At the WC level, trigonal Sn₂InAu (P3̄m1) shows a wavenumber of the lowest-lying optical phonon at the Brillouin zone centre (negative if imaginary) of 57.91 1/cm. At the SevenNet-l3i5 (machine-learned potential) level, tetragonal Al₂BiYO₆ (I4̄2m) shows a wavenumber of the lowest-lying optical phonon at the Brillouin zone centre (negative if imaginary) of -150.9 1/cm.